Computed values

When 3R-indium(II) selenide is calculated with PBE+D3(BJ), the lowest zone-centre optic mode frequency (negative when imaginary) is 39.31 1/cm.
When trigonal Cs4WSeO6 (space group P3) is calculated with PET-MAD-S 1.6 (machine-learned potential), the lowest zone-centre optic mode frequency (negative when imaginary) is 32.73 1/cm.
When rhombohedral LiNbS3 (space group R3c) is calculated with PET-MAD-S 1.6 (machine-learned potential), the lowest zone-centre optic mode frequency (negative when imaginary) is 90.57 1/cm.
We ran PET-MAD-S 1.6 (machine-learned potential) on monoclinic ordered PbS0.5Se0.5 (space group C2/m) and found that its lowest zone-centre optic mode frequency (negative when imaginary) is 35.41 1/cm.
When a sheet of Mo2SeS3 is calculated with LDA, the lowest zone-centre optic mode frequency (negative when imaginary) is 140.6 1/cm.
When Ga2AlP2Sb (space group P3m1) is calculated with PET-OMat-S (machine-learned potential), the lowest zone-centre optic mode frequency (negative when imaginary) is 53.34 1/cm.
When GaAlAsSb (space group P3m1) is calculated with PBE+D3, the lowest zone-centre optic mode frequency (negative when imaginary) is 49.73 1/cm.
We ran PBEsol on rock-salt scandium(III) nitride (space group Fm-3m) ((001) plane strained biaxially by -3%, remaining dimensions unchanged) and found that its lowest zone-centre optic mode frequency (negative when imaginary) is 276.5 1/cm.
We ran PBE on cubic SrHfO3 (space group Pm-3m) and found that its lowest zone-centre optic mode frequency (negative when imaginary) is -37.96 1/cm.
We ran PBE+D3(BJ) on 1T-tantalum(IV) selenide ((0001) plane strained biaxially by -3%, remaining dimensions unchanged) and found that its lowest zone-centre optic mode frequency (negative when imaginary) is 159.3 1/cm.
When hexagonal WOS (space group P-6m2) is calculated with optB88-vdW, the lowest zone-centre optic mode frequency (negative when imaginary) is 15.55 1/cm.
When tetragonal Al3PAs2 (space group I-4m2) (under uniaxial strain of -2.25% in the [100] direction, other dimensions fixed) is calculated with PBE, the lowest zone-centre optic mode frequency (negative when imaginary) is 89.41 1/cm, the average high-frequency dielectric constant is 8.913 and the long-wavelength index of refraction (isotropic average) is 2.986.
We ran PBE on rhombohedral Sn2PbSi (space group R3m) and found that its lowest zone-centre optic mode frequency (negative when imaginary) is 35.32 1/cm.
When orthorhombic W3Nb3PtAg (space group Pmmm) is calculated with PET-MAD-S 1.6 (machine-learned potential), the lowest zone-centre optic mode frequency (negative when imaginary) is 52.51 1/cm.
We ran PBEsol on zinc-blende cadmium monoxide ((110) plane strained biaxially by +2%, remaining dimensions unchanged) and found that its lowest zone-centre optic mode frequency (negative when imaginary) is 306.2 1/cm.
When tetragonal B2PN (space group P-4m2) is calculated with PET-OMAD-S (machine-learned potential), the lowest zone-centre optic mode frequency (negative when imaginary) is 396.2 1/cm.
We ran PBE on zinc-blende iron mononitride (space group F-43m) ((001) plane strained biaxially by +1.5%) and found that its lowest zone-centre optic mode frequency (negative when imaginary) is 619.6 1/cm.
When a two-dimensional crystal of NiBrI is calculated with WC, the lowest zone-centre optic mode frequency (negative when imaginary) is 90.99 1/cm.
When orthorhombic YSc2N3 (space group Immm) (under 2 GPa pressure) is calculated with PBE, the lowest zone-centre optic mode frequency (negative when imaginary) is 148.0 1/cm.
We ran SevenNet-0 (machine-learned potential) on tetragonal BaMnPAs (space group I4/mmm) and found that its lowest zone-centre optic mode frequency (negative when imaginary) is -168.9 1/cm.
When cubic GdNiSb (space group F-43m) is calculated with r2SCAN, the lowest zone-centre optic mode frequency (negative when imaginary) is 156.1 1/cm.
We ran PET-MAD-S 1.6 (machine-learned potential) on GaAlSeO6 (space group P-421m) and found that its lowest zone-centre optic mode frequency (negative when imaginary) is 151.8 1/cm.
We ran PBEsol on monoclinic ordered Zr0.25Ti0.75O2 (space group P2) and found that its lowest zone-centre optic mode frequency (negative when imaginary) is 121.4 1/cm.
We ran PET-OMat-S (machine-learned potential) on monoclinic In4Al2P3As3 (space group Cm) and found that its lowest zone-centre optic mode frequency (negative when imaginary) is 44.56 1/cm.